Computed values

β-In0.5Ga1.5O3/β-In0.25Ga1.75O3 (substrate: β-Al0.25In0.25Ga1.5O3(001)) / a dielectric-dependent hybrid+SOC (remark: this method failed a lab check: barrier for holes) / E_v(β-In0.5Ga1.5O3) - E_v(β-In0.25Ga1.75O3): 0.0544 eV
SrSn0.25Ti0.75O3/SrTiO3 (substrate: SrSn0.25Ti0.75O3(001)) / a dielectric-dependent hybrid+SOC / E_v(SrSn0.25Ti0.75O3) - E_v(SrTiO3): -0.320 eV / computed band gap E_g of SrSn0.25Ti0.75O3: 3.76 eV / computed band gap E_g of SrTiO3: 3.43 eV
β-Ga2O3/β-Al0.25In0.25Ga1.5O3 (substrate: β-Ga2O3(−201)) / a dielectric-dependent hybrid+SOC (remark: this method failed a lab check: barrier for holes) / E_v(β-Ga2O3) - E_v(β-Al0.25In0.25Ga1.5O3): -0.0981 eV
InAs/InP0.6875Sb0.3125 (substrate: InAs(001)) / HSE06+SOC / E_v(InAs) - E_v(InP0.6875Sb0.3125): -0.122 eV / computed band gap E_g of InAs: 0.300 eV
InP0.6875Sb0.3125/GaSb on AlAs0.125Sb0.875(001) / HSE06+SOC / E_v(InP0.6875Sb0.3125) - E_v(GaSb): -0.427 eV / computed band gap E_g of GaSb: 0.598 eV
β-Al1.5Ga0.5O3/β-Al0.75In0.5Ga0.75O3 (substrate: β-Al0.5Ga1.5O3(010)) / a dielectric-dependent hybrid+SOC (remark: this method failed a lab check: barrier for holes) / E_v(β-Al1.5Ga0.5O3) - E_v(β-Al0.75In0.5Ga0.75O3): -0.222 eV
β-In0.5Ga1.5O3/β-Al0.25In0.25Ga1.5O3 (substrate: β-In0.5Ga1.5O3(010)) / a dielectric-dependent hybrid+SOC (remark: this method failed a lab check: barrier for holes) / E_v(β-In0.5Ga1.5O3) - E_v(β-Al0.25In0.25Ga1.5O3): -0.0214 eV
AlSb/Hg0.1875Zn0.8125Se0.25Te0.75 (substrate: AlSb(110)) / HSE06+SOC / E_v(AlSb) - E_v(Hg0.1875Zn0.8125Se0.25Te0.75): 0.312 eV / computed band gap E_g of AlSb: 1.54 eV / computed band gap E_g of Hg0.1875Zn0.8125Se0.25Te0.75: 1.15 eV